Computed values

Within r²SCAN+U, CrCo2LiO4 (space group C2/c) is found to have a ΔE_f of -1.78 eV per atom.
Within r²SCAN, TlRbF4 (space group P21/c) is found to have a ΔE_f of -2.38 eV per atom.
Within r²SCAN+U+rVV10, Ca3MnO2(OH)5 (space group P-1) is found to have a ΔE_f of -2.12 eV per atom.
Within r²SCAN, Mn2ZnF6 (space group C2/m) is found to have a ΔE_f of -2.79 eV per atom.
Within r²SCAN+rVV10, La4PI5 (space group C2/c) is found to have a ΔE_f of -1.67 eV per atom.
Al2Pd (space group Fm-3m) was studied in r²SCAN, where its ΔE_f equals -0.63 eV per atom.
Within HSE06, MgTl2F4 (space group I4/mmm) is found to have a ΔE_f of -2.59 eV per atom.
half-Heusler ZnNiSb was studied in PBE, where its ΔE_f equals -0.22 eV per atom.
MnTi6TeO16 (space group Cmm2) was studied in r²SCAN+U, where its ΔE_f equals -2.84 eV per atom.
Within r²SCAN+D4, S2Cl6F6 (space group P1) is found to have a ΔE_f of -1.05 eV per atom.
Within r²SCAN+rVV10, Cs2AuBr4 (space group Cmmm) is found to have a ΔE_f of -1.28 eV per atom.
Within HSE06, Ti3Cu2O7 (space group P-1) is found to have a ΔE_f of -2.45 eV per atom.